DFT results

Compound, Space group, System, Theory, Result
CaCuAuSn2, P2/m, 1 + 1 superlattice, optB88-vdW, "near-Fermi-level density of states (DOS, window half-width ≈ 0.4 eV) 0.380 states/eV per atom"
orthorhombic Pt5Cd, "Cmmm, orthorhombic", -, PBEsol, "near-Fermi-level density of states (DOS, window half-width ≈ 0.4 eV) 0.905 states/eV per atom"
trigonal Ag2Au, "P-3m1, trigonal", -, HSEsol, "near-Fermi-level density of states (DOS, window half-width ≈ 0.4 eV) 0.228 states/eV per atom"
hexagonal TiAu2, "P6/mmm, hexagonal", -, PBEsol, "near-Fermi-level density of states (DOS, window half-width ≈ 0.4 eV) 0.691 states/eV per atom"
orthorhombic Pd3S, "Cmcm, orthorhombic", -, TASK, "near-Fermi-level density of states (DOS, window half-width ≈ 0.4 eV) 0.471 states/eV per atom"
tetragonal LaNb2Si2C, "P4/mmm, tetragonal", -, r2SCAN, "near-Fermi-level density of states (DOS, window half-width ≈ 0.4 eV) 0.531 states/eV per atom"
orthorhombic CeGdNiZn3, "Pmm2, orthorhombic", 1/1 superlattice, PBEsol, "near-Fermi-level density of states (DOS, window half-width ≈ 0.4 eV) 1.592 states/eV per atom; spin polarization ratio near the Fermi energy -2.40 %; highest spin moment of any atom 6.818 Bohr magnetons"
tetragonal LaFePdSb2, "P4/nmm, tetragonal", -, r2SCAN, "near-Fermi-level density of states (DOS, window half-width ≈ 0.4 eV) 0.795 states/eV per atom"
monoclinic ordered Zr0.5Ti0.5Se2, "C2/m, monoclinic", -, AM05, "near-Fermi-level density of states (DOS, window half-width ≈ 0.4 eV) 0.281 states/eV per atom"
HfNi4Hg, F-43m, -, LDA, "near-Fermi-level density of states (DOS, window half-width ≈ 0.4 eV) 0.720 states/eV per atom"
rhombohedral Hf2InN, "R-3m, rhombohedral", -, r2SCAN, "near-Fermi-level density of states (DOS, window half-width ≈ 0.4 eV) 0.358 states/eV per atom"
orthorhombic Ta4ReWMnCr, "Pmm2, orthorhombic", 1/1 superlattice, r2SCAN+rVV10, "near-Fermi-level density of states (DOS, window half-width ≈ 0.4 eV) 0.563 states/eV per atom"